DFT results

HSE06 (partly with r²SCAN force constants) + T-matrix and Boltzmann transport run on 4H-SiC, antimony-on-silicon substitution, 4H structure, h site of the Si sublattice, defect charge +1, 1 × 10^20 defects per cm³, scattering by free carriers omitted (remark: the same calculation in r2SCAN missed its lab check on dopants that give free carriers; from a small supercell, whose images affect the defect strongly) finished: mean inverse phonon lifetime at 2 THz from the defect mass difference alone = 1.0 ns⁻¹, mean inverse phonon lifetime at 3 THz from the defect mass difference alone = 8.2 ns⁻¹, mean inverse phonon lifetime at 4 THz from the defect mass difference alone = 60 ns⁻¹, mean inverse phonon lifetime at 6 THz from the defect mass difference alone = 320 ns⁻¹, mean inverse phonon lifetime at 8 THz from the defect mass difference alone = 78 ns⁻¹, mean inverse phonon lifetime at 12 THz from the defect mass difference alone = 66 ns⁻¹